First-principles data

| Compound | Symmetry | System | Method | Remark | Theoretical direct band gap [eV] |
|---|---|---|---|---|---|
| ordered Sr0.8Ca0.2Te | I4/mmm, No. 139 | - | hybrid DFT (HSE06) | - | 2.493 |
| celestite (strontium sulphate) | - | - | mBEEF | - | 7.368 |
| KGaH2 | Cmcm | (001) surface, 18.0 Å film | DFT (r2SCAN) | doubtful: the gap is so narrow that the bands may be crossed or inverted | 0.268 |
| (110)-oriented Ba2HgAsBi surface | Cmc21, No. 36 | d_slab = 9.2 Å | HISS | - | 1.111 |